wurtzite AlN, under biaxial strain of -0.5% in the (10-10) plane | GLLB-SC | reciprocal of the direction-averaged inverse hole effective mass: 0.729 m0
LiI (Fm-3m), +1.5% biaxial strain in the (001) plane | PBE+D3 | reciprocal of the direction-averaged inverse hole effective mass: 0.695 m0 | ΔE vs. the undeformed cell: 1.646 meV per atom | mean in-plane stress σ∥ (positive = tensile): 0.637 GPa
Si2P2O (Cmc21) | revPBE | reciprocal of the direction-averaged inverse hole effective mass: 0.714 m0
rock-salt SrSe (Fm-3m), [110] axis strained uniaxially by -2.4% | r2SCAN+D3(BJ) | reciprocal of the direction-averaged inverse hole effective mass: 0.460 m0 | ΔE vs. the undeformed cell: 4.068 meV per atom | longitudinal stress in uniaxial tension (+) or compression (−): -1.649 GPa
HfPtSi (F-43m), under biaxial strain of +2.4% in the (001) plane | DFT (LDA) | reciprocal of the direction-averaged inverse hole effective mass: 0.397 m0
B3 AlAs | DFT-PBEsol | reciprocal of the direction-averaged inverse hole effective mass: 0.232 m0
LiAlGeO4 (I-4) | WC (remark: doubtful) | reciprocal of the direction-averaged inverse hole effective mass: 4.756 m0
ordered Ga0.5In0.5N (I-42d) | DFT-PBEsol | reciprocal of the direction-averaged inverse hole effective mass: 0.165 m0
cubic BN, under biaxial strain of +1% in the (111) plane | GLLB-SC | reciprocal of the direction-averaged inverse hole effective mass: 0.642 m0
zinc-blende CdTe, under 4 GPa pressure | DFT-PBEsol | reciprocal of the direction-averaged inverse hole effective mass: 0.159 m0; vs experiment: CdTe (zincblende, F-43m) at ambient pressure: hole mass 0.66 m_e
GaAl2N3 (P3m1) | DFT-PBEsol (remark: doubtful) | reciprocal of the direction-averaged inverse hole effective mass: 0.566 m0
zinc-blende BP (F-43m), [001] axis strained uniaxially by +1.6% | DFT-r2SCAN | reciprocal of the direction-averaged inverse hole effective mass: 0.264 m0 | ΔE vs. the undeformed cell: 3.086 meV per atom | longitudinal stress in uniaxial tension (+) or compression (−): 5.415 GPa
C (Fd-3m), -0.8% biaxial strain in the (001) plane | DFT-PBE | reciprocal of the direction-averaged inverse hole effective mass: 0.342 m0 | ΔE vs. the undeformed cell: 2.661 meV per atom | mean in-plane stress σ∥ (positive = tensile): -9.410 GPa; vs experiment: C (diamond, Fd-3m): hole mass 1.1 m_e (single crystal, 1e+16 carriers per cm³, 300 K, type IIb, p-type, optical)
cubic BaF2, [110] axis strained uniaxially by +3% | DFT (LDA) (remark: doubtful) | reciprocal of the direction-averaged inverse hole effective mass: 3.275 m0
B2NP (P3m1), (0001) plane strained biaxially by +1.5%, remaining dimensions unchanged | DFT-PBE | reciprocal of the direction-averaged inverse hole effective mass: 0.336 m0 | ΔE vs. the undeformed cell: 5.891 meV per atom | mean in-plane stress σ∥ (positive = tensile): 7.554 GPa
alpha-NaCoO2 | DFT-PBEsol | reciprocal of the direction-averaged inverse hole effective mass: 4.268 m0
delafossite AgInO2 (R-3m), +3.6% biaxial strain in the (0001) plane | GLLB-SC (remark: doubtful) | reciprocal of the direction-averaged inverse hole effective mass: 1.913 m0
sphalerite (ZnS), under biaxial strain of +0.8% in the (001) plane | revPBE+D3(BJ) | reciprocal of the direction-averaged inverse hole effective mass: 0.374 m0; vs experiment: unstrained ZnS (zincblende, F-43m): hole mass 0.59 m_e (300 K)
rock-salt SrTe (Fm-3m) | DFT-PBE | reciprocal of the direction-averaged inverse hole effective mass: 0.352 m0
Cd3MgS4 (P-4m2) | DFT-PBEsol | reciprocal of the direction-averaged inverse hole effective mass: 0.384 m0 | Voigt–Reuss–Hill shear modulus: 17.48 GPa | VRH-averaged elastic modulus E: 47.83 GPa | elastic constant C11: 90.71 GPa | elastic constant C12: 38.34 GPa
antifluorite Li2Te (Fm-3m), +1.2% uniaxial strain along [111] | PBE+D3 (remark: doubtful) | reciprocal of the direction-averaged inverse hole effective mass: 0.373 m0 | ΔE vs. the undeformed cell: 0.902 meV per atom | longitudinal stress in uniaxial tension (+) or compression (−): 1.434 GPa
BeTe (F-43m) | PBE+SOC | reciprocal of the direction-averaged inverse hole effective mass: 0.259 m0
YScGa2N4 (P4mm) | DFT (LDA) (remark: doubtful) | reciprocal of the direction-averaged inverse hole effective mass: 0.392 m0
YScIn2N4 (P4mm) | SCAN | reciprocal of the direction-averaged inverse hole effective mass: 0.733 m0